Calculated properties

crystal; system; theory; remark; result
CF3C(O)CC(CF3)O(ads) → CF2C(O)CC(CF3)O(ads) + F(ads) on Al/Cu-terminated η2-CuAl(001) in the b < c < a axis setting; -; rev-vdW-DF2; not checked against measurements; ΔE_rxn (species adsorbed separately) -1.92 eV
borophosphosilicate glass with three B and two P to 14 Si (modelled as Si28B6P4O75); reaction B-O + CH3OH → B-OCH3 + H-O of one molecule with one B-O bond, mean over 3 typical bonds; PBE0-D3(BJ) on r2SCAN+rVV10 geometries; "the same calculation in r2SCAN+rVV10 missed its lab check on reaction energies; the glass is a bond-switching model; at some sites the attacked bond doesn't fully break; at some sites the energy may include a settling of the glass"; reaction energy relative to the gas-phase molecule and the pristine glass (negative = exothermic) 0.08 eV
a-BN with sp² hybridization; reaction B-N + H2S → B-SH + H-N of one molecule with one B-N bond, single typical site: bond length 1.51 Å, B under attack with 3 N neighbors, departing N with 3 B neighbors and angles to the bond of 102° and 125°; r2SCAN+rVV10; "this method missed its lab check on reaction energies; the glass is a bond-switching model; other bonds change too"; reaction energy relative to the gas-phase molecule and the pristine glass (negative = exothermic) 0.94 eV
NH(ads) → H(ads) + N(ads) on Si-terminated HfSi(210) in the b < c < a axis setting; -; r2SCAN+rVV10//rev-vdW-DF2; not checked against measurements; ΔE_rxn (species adsorbed separately) 0.43 eV
Y2O3 (bixbyite), (111) surface, no adsorbates; "etch step (*Br)2(*O)2(*OH)3YBr → the surface without it + YBr3(g) (YBr3 leaving; once the site has reacted with 3 HBr), surface unit cell of 1.94 nm²"; r2SCAN+rVV10; not checked against measurements; ΔE_rxn (to separated products) 5.87 eV
amorphous SrTiO3 network; reaction Sr-O + H2 → Sr-H + H-O of one molecule with one Sr-O bond, at one 2.47 Å Sr–O bond chosen for a low-energy product, with the attacked Sr bonded to 8 O and the leaving O bonded to 1 Ti and 2 Sr at 102° and 117° to the bond; r2SCAN on r2SCAN+rVV10 geometries; "the same calculation in r2SCAN+rVV10 missed its lab check on reaction energies; a learned potential made the glass; other bonds change too; the search is unsure in glasses with a metal; reducing the cations instead may be far more favourable; the attacked bond doesn't fully break"; reaction energy relative to the gas-phase molecule and the pristine glass (negative = exothermic) 0.21 eV
AlH2(ads) → AlH(ads) + H(ads) on Al-terminated D023-ZrAl3(110); -; optB88-vdW//rev-vdW-DF2; this method puts whole depositions too far uphill; ΔE_rxn (species adsorbed separately) 0.05 eV
the reaction NH3* → NH2* + H* on Mo(321) precovered with 6.3 I per nm²; 1.11 nm² cell; RPBE//rev-vdW-DF2; not checked against measurements; ΔE_rxn (species adsorbed separately) -0.52 eV
the reaction Al(CH3CH(CH2)CH3)Cl2* → AlCl2* + CH3CH(CH2)CH3* on Al-terminated Ni2Al3(10-11); -; r2SCAN+rVV10//rev-vdW-DF2; this method puts whole depositions too far uphill; ΔE_rxn (species adsorbed separately) 0.36 eV
the reaction Pt(CH3)* → Pt(CH2)* + H* on Pt(111); -; rev-vdW-DF2; this method puts whole depositions too far uphill; ΔE_rxn (species adsorbed separately) 0.04 eV
reaction Co(CH2CHCH2)(CO)3* + H* → Co(CO)3* + CH3CHCH2* on the Co(0001) surface; -; r2SCAN+rVV10//rev-vdW-DF2; "this method puts whole depositions too far uphill; a ligand is bound by another atom than usual; its magnetic state may differ from rev-vdW-DF2's"; ΔE_rxn (species adsorbed separately) -0.38 eV
dimer-reconstructed Ge(100)-(2×1) surface with each dimer atom capped by one H; etch step (*Ge)2(*GeH)GeH + H(g) → (*Ge)(*GeH)GeH2 + *Ge• (H• breaking the Ge-Ge back bond), surface unit cell of 1.28 nm²; rev-vdW-DF2//r2SCAN+rVV10; "not checked against measurements; its electronic state is in doubt"; product energy with respect to the separated reactants -1.17 eV
5-fold site of α-AlF3(01-12); "ligand transfer F* + AlCl(CH3)2 → Cl* + AlF(CH3)2, which hands Cl to a top Al atom (originally bonded to 5 F; already with 2 Cl in place of as many F), surface unit cell of 1.92 nm²"; HSE06-D3(BJ)//r2SCAN+rVV10; "not checked against measurements; other bonds change too; the ligand ends on another atom"; "energy of reaction between the separated reactants and the separated products 0.60 eV; reaction energy of the product desorption step 1.38 eV"
clean ZnO(10-10) surface (wurtzite, B4); "reaction TiCl3* → TiCl2* + Cl* (further dissociation; following TiCl4 → TiCl3* + Cl*; the grafted Ti is bonded to two O of the surface), surface cell area 1.34 nm²"; ωB97M-V//r2SCAN+rVV10; not checked against measurements; "reaction energy ΔE -0.71 eV; E_rxn to the product, at the best site located -1.16 eV"
4H-SiC(11-20) with all other sites capped by H; "reaction N2(g) → N2* (addition to dangling bonds; one N atom bonds to each site) at two top atoms that face each other across a trough (bare Si and bare C), surface cell area 1.07 nm²"; r2SCAN+rVV10; not checked against measurements; E_rxn (product vs. separated reactants) -0.58 eV
amorphous InGaZnO4 with 6.9 OH per nm²; "reaction O-H* + O-TaCl4* → (O)2TaCl3* + HCl (later ligand exchange; following O-H* + TaCl5 → O-TaCl4* + HCl; the grafted Ta is bonded to one O and one OH of the surface), 1.16 nm² cell"; rev-vdW-DF2//r2SCAN+rVV10; "not checked against measurements; one patch of a glass that a learned potential made"; "reaction energy ΔE with the products at infinite separation 0.81 eV; energy of reaction to the adsorbed products, without desorption 0.64 eV; energy cost of releasing the product molecule from the surface into the gas phase 0.17 eV"
p-OSG (SiCOH) with 2 CH3 per 3 Si (cell composition Si27C18O45H54); reaction Si-O + CH3OH → Si-OCH3 + H-O of one molecule with one Si-O bond, mean value for 3 representative bonds; rev-vdW-DF2 on r2SCAN+rVV10 geometries; "the same calculation in r2SCAN+rVV10 missed its lab check on reaction energies; the glass is a bond-switching model"; reaction energy relative to the gas-phase molecule and the pristine glass (negative = exothermic) 0.16 eV
(0001) surface of β-Si3N4 covered with NH2 (6.0 nm⁻²) and NH (6.0 nm⁻²); "reaction N-H* + N-AlMe(OiPr)* → (N)2Al(OiPr)* + CH4 (later ligand exchange; following N-H* + AlMe2(OiPr) → N-AlMe(OiPr)* + CH4; the grafted Al is bonded to one N and two NH2 of the surface), 1.50 nm² surface cell"; HSE06-D3(BJ)//r2SCAN+rVV10 with a ωB97M-V cluster correction; "not checked against measurements; other bonds change too"; "reaction energy ΔE with the products at infinite separation 0.00 eV; energy of reaction to the adsorbed products, without desorption -0.16 eV; energy cost of releasing the product molecule from the surface into the gas phase 0.16 eV"
amorphous Sc2O3 network; reaction Sc-O + HF → Sc-F + H-O of one molecule with one Sc-O bond, minimum over the sampled bonds of this type; r2SCAN on r2SCAN+rVV10 geometries; "the same calculation in r2SCAN+rVV10 missed its lab check on reaction energies; a learned potential made the glass; the search is unsure in glasses with a metal; the attacked bond doesn't fully break"; reaction energy relative to the gas-phase molecule and the pristine glass (negative = exothermic) -1.76 eV
surface reaction Al(CH3)3(ads) + RhCl(CO)2(ads) → Al(CH3)3Cl(ads) + Rh(CO)2(ads) on Rh(100); -; RPBE//rev-vdW-DF2; this method puts whole depositions too far uphill; ΔE_rxn (species adsorbed separately) 0.27 eV
reaction cyclo[CCCH2CHCHCHCHCH2]* → cyclo[CCCH2CHCHCHCHCH]* + H* on Al/Cu-terminated θ-CuAl2(101); -; RPBE//rev-vdW-DF2; not checked against measurements; ΔE_rxn (species adsorbed separately) -0.32 eV
SiBrI3* → SiI3* + Br* on the Mo/Si-terminated (110) surface of tetragonal MoSi2; -; rev-vdW-DF2; not checked against measurements; ΔE_rxn (species adsorbed separately) -0.66 eV
clean Ta(110); reaction MoOCl4 → MoOCl3* + Cl* (dissociative adsorption), surface cell area 1.23 nm²; RPBE//r2SCAN+rVV10; "not checked against measurements; other bonds change too"; E_rxn (product vs. separated reactants) -6.05 eV
the reaction Mo((CH3)3CN)2(N(CH3)2)2* → Mo((CH3)3CN)(N(CH3)2)2* + (CH3)3CN* on Si-terminated Mo3Si(110); -; r2SCAN+rVV10//rev-vdW-DF2; this method puts whole depositions too far uphill; ΔE_rxn (species adsorbed separately) -0.62 eV